Calculations on SrIn3 [P63/mmc] with r2SCAN yield a magnetic moment of 0.00 Bohr magnetons per atom.
With HSE06 with spin-orbit coupling where it matters, averaged at 300 K, over all directions, we obtain for Cu2Se2SnTe2Zn [C2] (carriers: holes) a direction-averaged hole mass from HSE06 of 0.36 m₀.
With r2SCANh, we obtain for chalcopyrite cadmium germanium phosphide [I-42d] a magnetic moment of 0.00 Bohr magnetons per atom.
With HSE06, we obtain for AsGa3Se3 [Cm] a calculated smallest direct band-gap energy Eg,dir of 1.36 eV and a calculated Eg^SOC of 1.31 eV. When Ga2.25As0.75Se2.25 (alloy, sphalerite, F-43m) is measured, the band gap is 1.7 eV (conductivity and Hall vs temperature).
With r2SCAN, we obtain for a neutral Cu vacancy defect (v_Cu) in BaCu2GeS4 [P3121] a net magnetic moment of the vacancy supercell relative to the pristine supercell of 0.00 μB.
Calculations on O2Sc5 [C2/c] with LDA yield a V/N of 15.6 Å^3/atom.
With HSE06, as a correction to r2SCAN+U+rVV10, we obtain for the (001) surface of NiTeO3 [Pnma] an ionization energy (HSE06) of 6.14 eV and an EA (HSE06, most stable surface) of 2.33 eV.
Calculations on Al3C9Ti7(0001) [P63/mmc] with r2SCAN yield a γ_surf of 1.53 J m-2.
Calculations on Cu2GaInTe4 [I-4] with r2SCAN+rVV10 yield a bulk modulus B0 of 55 GPa.
Calculations on a (331)-oriented surface of RbAlO2 (rubidium aluminate) [Fd-3m] with r2SCAN yield a γ_surf of 1.20 J m-2.
Calculations on Lu2O7Zr2 [C2/m] with r2SCAN+U ΔSCF, scaled to measurement yield an estimated E_abs (Ce³⁺, lowest 4f→5d) of 3.35 eV.
Calculations on GeO5Sr3 [I4cm] with r2SCANh yield a magnetic moment of 0.00 Bohr magnetons per atom.
Calculations on Heusler AuCuZn2(110) with BEEF-vdW, on RPBE's structures yield a BEEF-vdW-computed energy of adsorption for OH of -0.18 eV, an E_ads(Cl) from BEEF-vdW of -0.89 eV and a difference in adsorption energies (Cl minus OH) at the BEEF-vdW level of -0.71 eV.
Calculations on I3NaO8 [P-4] with r2SCAN yield an electronic dielectric permittivity εel (r2SCAN meta-GGA) of 3.75.
With r2SCAN, we obtain for AlFe2Sm [Pmma] an E_form of -0.21 eV per atom.
With r2SCAN, we obtain for SbSc4Te3 [P63/mmc] a magnetic moment of 0.00 Bohr magnetons per atom.
With HSE06, we obtain for AsLaTe [Pnma] a calculated band gap of 0.44 eV.
With r2SCAN, we obtain for Hf3Sb(110) [I-4] (remark: on (110), with the saddle 0.87 eV below the gas) a r2SCAN E_act for surface dissociation of H2O (gas-phase initial state) of 0.00 eV.
Calculations on a neutral Ge vacancy in CrB-type YGe [Cmcm] with r2SCAN yield a vacancy formation energy of the most electronegative element of 2.53 eV and a net magnetic moment of the vacancy supercell relative to the pristine supercell of 0.00 μB.
Calculations on Sc5Si4 [Pnma] with r2SCAN, from the elastic constants yield a vL (polycrystal) of 7.19 km s⁻¹, a polycrystalline shear wave velocity vs of 4.17 km s⁻¹ and a Debye temperature θD calculated from elastic constants of 515 K.
Calculations on Sb3Ti5 [P63/mcm] with r2SCAN yield a magnetic moment of 0.21 Bohr magnetons per atom.
Calculations on C5CrTi4 [R-3m] with revTPSS yield a maximum local moment m_max of 1.14 μB, a spontaneous magnetization of 0.00 T, an absolute value of the spin polarization at EF of 0.00 % and a lowest energy among non-FM spin configurations, referenced to FM of -30 meV per magnetic atom.
Calculations on Cu4Pr3Sn4(011) [Immm] with RPBE yield a DFT (RPBE) adsorption energy for H* of -0.05 eV.
With r2SCAN, we obtain for InO24Sc7Y8(021) [P-1] a γ_surf of 1.32 J m-2.